First-principles data

hexagonal GaTlSSe [P-6m2] by PET-OMat-S+D3(BJ) (machine-learned potential) → formation energy -0.35 eV atom⁻¹
rhombohedral Al₃Co₃MoTi [R-3m] by DFT (PBEsol) → net spin moment 0.14 Bohr magnetons per atom